compound & system & theory & remark & result \\
\hline
freestanding ZrO$_{2}$ membrane with (001) faces and 4 cation layers, derived from the antipolar orthorhombic Pbca polymorph & indexed on a 10.1 × 5.3 × 5.1 Å cell, bare & one-shot HSE06 on r²SCAN+rVV10 orbitals and geometries & this method missed its lab check; it may have no barrier to the lower form; only metastable; the k-mesh can miss a band edge & ionisation energy (from the bulk band edge, mean of both faces) 8.06 eV \\
unsupported 4-cation-layer (010) slab cleaved from ferroelectric o-Hf$_{0.5}$Zr$_{0.5}$O$_{2}$ (Pca21) & polar axis c, Hf and Zr in alternate planes, bare & r²SCAN+rVV10 & not checked against measurements; the k-mesh can miss a band edge & ionisation energy (mean of both faces) 7.41 eV; electron affinity (mean of both faces) 3.23 eV; calculated band gap (counting any surface states) 4.18 eV \\
freestanding anatase (I41/amd) TiO$_{2}$ (001) slab with 2 cation layers & bare & one-shot HSE06 on r²SCAN+rVV10 orbitals and geometries & not checked against measurements; the k-mesh can miss a band edge & ionisation energy (mean of both faces) 7.67 eV \\
unsupported 8-cation-layer (111) slab cleaved from ferroelectric o-HfO$_{2}$ (Pca21) & polar axis c, with 4 H2O taken up on each face per 45 Å² cell & one-shot HSE06 on r²SCAN+rVV10 orbitals and geometries & not checked against measurements; some molecules are loosely bound and turn easily; sensitive to the arrangement of H; the k-mesh can miss a band edge & ionisation energy (polarization's positive face) 3.64 eV; ionisation energy (polarization's negative face) 6.83 eV; electron affinity (polarization's positive face) 0.86 eV; electron affinity (polarization's negative face) 4.04 eV; calculated band gap (counting any surface states) 2.79 eV \\
unsupported 6-cation-layer (001) slab cleaved from ferroelectric o-HfO$_{2}$ (Pca21) & polar axis c, 1×2 cell, with 2 × (OH⁻ added on the positive face and H⁺ added on the negative face), doped with 1 Y for Hf and 1 interstitial H per 52 Å² cell, dopants in the outermost cation layer at the polarization's negative face & r²SCAN+rVV10 & not checked against measurements; sensitive to the arrangement of H; the k-mesh can miss a band edge & ionisation energy (polarization's positive face) 6.87 eV; ionisation energy (polarization's negative face) 5.61 eV; electron affinity (polarization's positive face) 2.69 eV; electron affinity (polarization's negative face) 1.44 eV; calculated band gap (counting any surface states) 4.18 eV \\
a free-standing (210) film of 16 cation layers cut from rock salt (Fm-3m) MgO & 2×1 cell, with 4 H2O taken up on each face per 39 Å² cell & one-shot HSE06 on r²SCAN+rVV10 orbitals and geometries & not checked against measurements; sensitive to the arrangement of H; the k-mesh can miss a band edge & ionisation energy (mean of both faces) 4.93 eV; electron affinity (mean of both faces) 0.71 eV; calculated band gap (counting any surface states) 4.22 eV \\
free-standing (100) film of 2 cation layers cut from body-centred tetragonal (P42/mnm) ZnO & indexed on a 5.5 × 5.5 × 3.3 Å cell, bare & r²SCAN+rVV10 & not checked against measurements; the k-mesh can miss a band edge & ionisation energy (mean of both faces) 5.49 eV; electron affinity (mean of both faces) 3.70 eV; calculated band gap (counting any surface states) 1.79 eV \\
free-standing β-Ga$_{2}$O$_{3}$ (100) slab (C2/m phase) with 8 cation layers & indexed on a 12.2 × 3.0 × 5.8 Å cell, bare & r²SCAN+rVV10 & not checked against measurements; the k-mesh can miss a band edge & ionisation energy (mean of both faces) 7.34 eV; electron affinity (mean of both faces) 4.43 eV; calculated band gap (counting any surface states) 2.91 eV \\